{"formula": "gas-phase ion-pair formation e⁻ + Hf(vinyl)4 → Hf(vinyl)3⁺ + C2H3⁻ + e⁻", "xc": "B2GP-PLYP-D3(BJ)//ωB97X-D3(BJ)", "remark": "not checked against measurements", "thermochemical threshold energy at 0 K [eV]": 8.80}